Calculated properties

Sb incorporated on the Se sublattice (next to 1 Cd, 1 Mg and 2 Zn) in monoclinic ordered Mg0.25Cd0.25Zn0.5Se in No. 8 (1 of 16 replaced) was studied in DFT-r2SCAN, where its energy of substitution equals 2.8 eV.
Within DFT-HSE06, Au incorporated on the Hg sublattice in tetragonal Ag2HgI4 (silver mercury iodide) in No. 111 (1 of 4 replaced) is found to have an energy of substitution of 1.7 eV.
Within HSE06+D3(BJ), Sn incorporated on the Ta sublattice in 1T-tantalum disulfide (1 of 18 replaced) is found to have an energy of substitution of 2.6 eV.
Within rMS-RPBEl, Te incorporated on the S sublattice in tetragonal Nb5S4 in No. 87 (1 of 12 replaced) (remark: doubtful: it includes the strain energy of another functional's geometry) is found to have an energy of substitution of 1.2 eV.
Ni substituting for Pd (next to 1 Te) in Pd13Te3 in Fd-3m (1 in 26) was studied in DFT-r2SCAN, where its energy of substitution equals 0.6 eV.
Ta incorporated on the Ti sublattice (3-fold site) in rhombohedral Ti8SiC3 in No. 166 (1 of 16 replaced) was studied in PET-OMat-S (machine-learned potential), where its energy of substitution equals 0.3 eV.
Ga substituting for Pt in Y4PtAl3 in Pmm2 (1 in 4) was studied in DFT-r2SCAN, where its energy of substitution equals 1.3 eV.
Si incorporated on the Ga sublattice (site 2 of 2) in tetragonal Ag12Ga3Sn in No. 123 (1 of 6 replaced) was studied in r2SCAN+SOC (remark: doubtful: it includes the strain energy of another functional's geometry), where its energy of substitution equals 0.9 eV.
Within SevenNet-0+D3(BJ) (machine-learned potential), Ag incorporated on the Ga sublattice in tetragonal Ga2Te5 (digallium pentatelluride) in No. 87 (1 of 8 replaced) is found to have an energy of substitution of 1.0 eV.
Within SCAN, Al incorporated on the Sn sublattice (site 3 of 6) in monoclinic Sn6GeSi5 in No. 6 (1 of 12 replaced) (remark: doubtful: it includes the strain energy of another functional's geometry) is found to have an energy of substitution of 0.1 eV.
Cu incorporated on the Hg sublattice (site 1 of 3) in triclinic Ag4Hg3Sn2Se9 in No. 1 (1 of 6 replaced) was studied in PET-OMAD-S (machine-learned potential), where its energy of substitution equals 0.3 eV.
S incorporated on the Se sublattice (site 3 of 4) in orthorhombic TaMo3Se8 in No. 25 (1 of 16 replaced) was studied in HSE06+D3(BJ) (remark: doubtful: the cells may differ in a second way, such as a distortion that only some of them made, so their differences needn't come from the stated change), where its energy of substitution equals -0.5 eV.
Sc incorporated on the Bi sublattice (6-fold site) in laitakarite (Bi4Se3) (1 of 16 replaced) was studied in r2SCAN+D3(BJ), where its energy of substitution equals -3.4 eV.
Within MACE-MPA-0 (machine-learned potential), Ag incorporated on the Ti sublattice in Cu3Au-type TiIr3 (1 of 8 replaced) is found to have an energy of substitution of 4.8 eV.
Within DFT-HSE06, Zn incorporated on the Ga sublattice (site 1 of 2) in rhombohedral Sc3GaO6 in No. 148 (1 of 4 replaced) (remark: doubtful: it includes the strain energy of another functional's geometry) is found to have an energy of substitution of 3.9 eV.
Within DFT-HSE06, Sb incorporated on the Se sublattice in monoclinic CrSeI in No. 11 (1 of 8 replaced) (remark: doubtful: it includes the strain energy of another functional's geometry) is found to have an energy of substitution of 2.5 eV.
Within PET-OMat-S (machine-learned potential), In incorporated on the Al sublattice in hexagonal Nb2WAlC2 in No. 186 (1 of 8 replaced) is found to have an energy of substitution of 0.7 eV.
Within DFT-r2SCAN, Ni incorporated on the Pd sublattice (site 3 of 4) in keithconnite (Pd20Te7) (1 of 20 replaced) is found to have an energy of substitution of 0.8 eV.
Within DFT-HSE06, Sb incorporated on the Si sublattice in monoclinic Y2Cr2CSi2 in No. 12 (1 of 8 replaced) is found to have an energy of substitution of 0.8 eV.
Ca incorporated on the Sr sublattice in rhombohedral BaSrPtZn in No. 160 (1 of 7 replaced) was studied in PET-OMAD-S (machine-learned potential), where its energy of substitution equals 0.0 eV.
Within DFT-PBEsol, Sr substituting for Ba in BaLa2ZnO5 in I4/mcm (1 in 4) is found to have an energy of substitution of 0.2 eV.
Within r2SCAN+rVV10, Fe incorporated on the Pb sublattice in α-lead dioxide in No. 60 (1 of 8 replaced) is found to have an energy of substitution of -0.3 eV.
Na incorporated on the vanadium sublattice in paramontroseite vanadium dioxide (1 of 8 replaced) was studied in DFT-r2SCAN, where its energy of substitution equals 2.5 eV.
Within DFT-PBEsol, Br incorporated on the Se sublattice in tetragonal Cd2SnSe4 in No. 121 (1 of 20 replaced) is found to have an energy of substitution of 0.0 eV.